Computed values

monoclinic NbWMoS<sub>6</sub> (Cm, no. 8)
functional: r2SCAN+rVV10
formation enthalpy: -1.08 eV/atom